r2SCAN predicts that TaNiB (Cmcm) has a theoretical density of 12.63 g/cm3, a cohesive energy per atom of 6.91 eV per atom and a N(E_F) of 0.33 per eV per atom.
r²SCAN+rVV10 gives triclinic Pb9C36ClF17 (P1) a theoretical density of 5.52 g/cm3, an energy above the convex hull of competing phases of 48 meV/atom, a cohesive energy per atom of 6.15 eV per atom and a N(E_F) of 0.00 per eV per atom.
r²SCAN+U predicts that orthorhombic PtNi2O4 (Cmmm) has a theoretical density of 8.20 g/cm3 and an energy above the convex hull of competing phases of 28 meV/atom.
r²SCAN+rVV10 gives Bi3O2ClF4 (P-1) a theoretical density of 7.65 g/cm3, an energy above the convex hull of competing phases of 94 meV/atom and a cohesive energy per atom of 3.86 eV per atom.
PBE predicts that hexagonal MnPtGa (P63/mmc) has a theoretical density of 11.75 g/cm3, an energy above the convex hull of competing phases of 12 meV/atom, a cohesive energy per atom of 4.45 eV per atom and a N(E_F) of 0.54 per eV per atom.
r2SCAN gives orthorhombic LiMg3P3O11 (Pnma) a theoretical density of 2.92 g/cm3, an energy above the convex hull of competing phases of 0 meV/atom and a cohesive energy per atom of 5.45 eV per atom.
r²SCAN+U gives LaFeMoO6 (P3) a theoretical density of 5.33 g/cm3 and an energy above the convex hull of competing phases of 81 meV/atom.
r²SCAN+rVV10 predicts that tetragonal Ag2KSbS4 (I-42m) has a theoretical density of 4.26 g/cm3 and a cohesive energy per atom of 3.27 eV per atom.